Computed values

We ran ωB97M(2)//PBE0-D3(BJ) on the gas-phase reaction [Y(iBu)3]2 → 2 Y(iBu)3 (remark: not checked against measurements) and found that its dissociation enthalpy (T = 298 K) is 197.0 kJ mol⁻¹.
When substitutional Cl on the S site in freestanding 2H-MoS2 monolayer is calculated with r2SCAN+rVV10 (remark: a lower bound, as the guest's own compounds aren't counted; not checked against measurements), the formation energy of the neutral defect under Mo-rich conditions, with μ_Cl referenced to Cl2 gas is -0.38 eV and the formation energy of the neutral defect under S-rich conditions, with μ_Cl referenced to Cl2 gas is 1.00 eV.
We ran RPBE//r2SCAN+rVV10 on the reaction H(g) + H* → H2(g) (abstraction by a radical) at a surface N adatom on H-covered GaN(0001)-(2×2) surface with N adatoms (surface cell area 1.05 nm²) (remark: r2SCAN+rVV10 missed its lab check on barriers) and found that its energy barrier measured from the adsorbed state is 0.23 eV, its transition-state energy relative to the separated reactants is 0.28 eV, its activation energy of the reverse reaction starting from the adsorbed products is 0.19 eV and its overall energy barrier including desorption (largest rise from any state to a later one) is 0.28 eV.
When V_O near the a-HfO2/a-InGaZnO4 interface (0.5 Å into the amorphous InGaZnO4 from interface 2, total charge 0, reaction: the O vacancy + H2 → 2 H on its cations) is calculated with HSE06 (remark: one path at one site in one model; the H2 is bound to the site; the reactants have a lower arrangement; not checked against measurements), the energy barrier from the initial state to the transition state is 0.07 eV and the reaction energy is -0.64 eV.
When Sc-substituted polar orthorhombic HfO2 with Sc on 6.25% of cation sites and 1.56% of the O sites vacant to compensate it ((111)-oriented film at -3% biaxial strain, single Hf30Sc2O63 special quasirandom structure) is calculated with r2SCAN+rVV10 (remark: not checked against measurements), the unit-cell dimension a is 5.153 Å, the lattice constant b is 4.963 Å and the lattice parameter c is 5.017 Å.
When the splitting of AuF(g) into atomic gold and atomic fluorine is calculated with ωB97M-V//ωB97X-D3(BJ) (remark: not checked against measurements), the BDE at 0 K is 3.07 eV.
We ran HSE06 on r2SCAN geometries on an O atom (bonded to 3 Ga at 1.86 to 1.91 Å) (the higher in coupling of 2 such) in amorphous Ga2O3 (defect-free, quenched sample 2) (remark: such values missed their lab check; a learned potential made the glass) and found that its oxygen-17 quadrupolar coupling C_Q is 6.22 MHz.
We ran rev-vdW-DF2 on the reaction SiH3SiH2SiH2* → SiH2SiH2* + SiH3* on Si-terminated MnP-type RhSi(011) (axes b < a < c) (remark: not checked against measurements) and found that its energy of reaction with all species adsorbed separately is -0.92 eV.
When an O atom (bonded to 3 In; 3.13 Å from the defect) at interstitial H (charge -1; as a hydroxyl; nearest metals In at 2.6 Å, In at 2.7 Å, In at 2.8 Å, In at 2.9 Å and In at 3.0 Å) in In2O3 with an amorphous structure is calculated with LAK on r2SCAN geometries (remark: such values missed their lab check; a learned potential made the glass; metals trap two of the electrons, and in HSE06 such forms are almost never as stable as charge +1; includes a lasting rearrangement of the glass), the oxygen-17 quadrupolar coupling C_Q is 3.59 MHz.
We ran r2SCAN+rVV10 on layered hexagonal phase of AlN with a scandium cation fraction of 45.8%, constrained to stay flat (zero stress, one Al26Sc22N48 special quasirandom structure (SQS)) and found that its mean atomic charge of Al from Bader analysis is 2.51 e, its mean atomic charge of Sc from Bader analysis is 1.88 e and its mean atomic charge of N from Bader analysis is -2.22 e.
When a B interstitial (B_i) in monoclinic hafnia (charge +3, C1 symmetry, local vibrational mode: the 3rd highest of 3, mostly of atoms other than the defect's B) is calculated with r²SCAN (remark: its lab check passed, but had no case like this; the structure may be metastable in r2SCAN; may lie within the host's longitudinal optical band), the harmonic vibrational frequency shift on substituting ¹⁰B for the defect's ¹¹B is 2.8 cm⁻¹ and the harmonic isotopic shift on replacing ¹⁶O with ¹⁸O at a site 1.49 Å from the defect's B is -18.8 cm⁻¹.
When the first transition structure for hydrolytic Si–O bond scission aided by HF in Si(OSiH3)(OH)2-OSiH3 (a molecular model of SiO2) in aqueous medium (3 further explicit waters, etchant at 1 mol/L, associative path; at this point: Si-O forms) is calculated with ωB97M-V/SMD//B3LYP-D4, the WBI(Si–O_leaving) is 0.70, the IAO atomic charge at the Si centre is 1.90 e, the IAO partial charge of the leaving oxygen atom is -1.02 e and the Wiberg bond order of the Si–O bond being formed is 0.21.
When perovskite-type SrTiO3 in which lanthanum replaces 1 of the strontium atoms and gallium replaces 1 of the titanium atoms in 8 formula units (monodomain at 0 K and constant strain, one unstressed quasi-random configuration, SG P1, pseudocubic lattice parameters a ≤ b ≤ c) is calculated with PBEsol (remark: the same calculation in r2SCAN+rVV10 missed its lab check; a very soft mode makes the permittivity uncertain along one axis; functionals disagree on how polar it is; the cell is polar, so this may be a frozen ferroelectric's response; omits the quantum motion that keeps real SrTiO3 non-polar), the average static dielectric constant is 388, the static k-value in the a direction is 415, the static relative permittivity along the b axis is 294 and the static dielectric constant along c is 456.
We ran harmonic transition-state theory on optB88-vdW//rev-vdW-DF2 on CCCCC* dissociation into CCC* and C2* on Ru(0001) (remark: the same calculation in rev-vdW-DF2 missed its lab check on barriers; the barrier may be too low, as DFT didn't follow the whole path) and found that its log10 of the forward rate constant in s⁻¹ at 200 °C is -0.2, its log10 of the forward rate constant in s⁻¹ at 300 °C is 2.1, its log10 of the forward rate constant in s⁻¹ at 400 °C is 3.6 and its log10 of the reverse rate coefficient in s⁻¹ per surface site at 300 °C, for unit coverages of the reacting species is 1.2.
When Li migration by the interstitial mechanism in Ti2N in P42/mnm is calculated with r²SCAN (remark: not checked against measurements; too small to resolve in some methods), the migration energy along [001] is 0.02 eV and the Em (3D) is 1.08 eV.
When gaseous W(CO)2(NO) (name: dicarbonyl(nitrosyl)tungsten) is calculated with r2SCAN-D4//ωB97X-D3(BJ) (remark: not checked against measurements), the vertical ionisation energy (VIE) is 7.36 eV, the adiabatic IE is 7.08 eV and the electron affinity at the fixed neutral geometry is 1.82 eV.